Calculated properties

compound, space group, functional, result
tetragonal Dy2Be2GeO7, P-421m, r2SCAN, average QTAIM charge of Dy 2.25 e; average QTAIM charge of Be 1.75 e; average QTAIM charge of Ge 2.49 e; average QTAIM charge of O -1.50 e
tetragonal Hf2CoNi, P4/mmm, r2SCAN, E_form -0.4 eV atom⁻¹